{"compound": "LaAcCs2TeS3", "space_group": "Pm, no. 6", "method": "SCAN+rVV10", "calculated direct band gap [eV]": 2.188}
{"compound": "ordered BeS0.2Se0.8", "space_group": "R3m, no. 160", "method": "PBEsol", "static dielectric constant κ": 7.7}
{"compound": "Sr4Sb2O", "space_group": "I4mm", "system": "+2% uniaxial strain along [001]", "method": "PBEsol", "strain energy [meV per atom]": 1.694, "longitudinal stress in uniaxial tension (+) or compression (−) [GPa]": 0.929}
{"compound": "Hg2ZnSeTe2", "space_group": "P3m1, no. 156", "method": "Stillinger-Weber (force field)", "frequency of the lowest Γ-point optical mode (negative values denote imaginary frequencies) [1/cm]": 35.71}
{"compound": "titanium antimonide (TiSb2)", "space_group": "P4/nmm, no. 129", "method": "vdW-DF-cx", "E_f [eV/atom]": -0.28}
{"compound": "RuRb2ClBr5", "space_group": "I4mm, no. 107", "method": "HSE06", "total magnetic moment per atom [μ_B/atom]": 0.22}
{"compound": "vanadium niobium molybdenum phosphide (VNbMoP3)", "space_group": "R3, no. 146", "system": "+0.8% biaxial strain in the (0001) plane", "method": "r2SCAN", "frequency of the lowest Γ-point optical mode (negative values denote imaginary frequencies) [1/cm]": 199.2}
{"compound": "KHCl2", "space_group": "R-3m", "method": "PET-MAD-S 1.6 (machine-learned potential)", "bulk modulus [GPa]": 13}
{"compound": "ordered Cd0.75Zn0.25Te", "space_group": "R3m, no. 160", "method": "r2SCAN", "remark": "without LO-TO splitting", "highest optical phonon frequency at Γ [1/cm]": 181}
{"compound": "Ta4NbVN6", "space_group": "P-6", "method": "rMS-RPBEl", "atomic volume [A^3/atom]": 11.1}
{"compound": "ilmenite-type MnZnO3", "method": "r2SCAN", "remark": "without LO-TO splitting", "highest optical phonon frequency at Γ [1/cm]": 688}
{"compound": "V-W compound V5W4", "space_group": "P-3m1, no. 164", "method": "HSE06", "atomic volume [A^3/atom]": 14.2}